Simulation summary

Task: estimate the DFT-r2SCAN result for an isolated [110] wire in vacuum, 2 nm in diameter, of MoSi₂ (molybdenum disilicide) (space group I4/mmm, no. 139) (106 atoms per unit cell, composition Mo₃₆Si₇₀) (remark: magnetic here, unlike the bulk, perhaps spuriously).
Answer: mean change in bond length on relaxing from the ideal cut -0.7 % and largest distance between nuclei across the wire 19.5 Å

Task: estimate the DFT-r2SCAN result for an isolated [001] wire in vacuum, 0.92 nm in diameter, of HfSi₂ (hafnium disilicide) (space group Cmcm, no. 63) (15 atoms per unit cell, composition Hf₅Si₁₀) (remark: partly reconstructed from the ideal cut; magnetic here, unlike the bulk, perhaps spuriously).
Answer: mean change in bond length on relaxing from the ideal cut 2.8 % and largest distance between nuclei across the wire 9.3 Å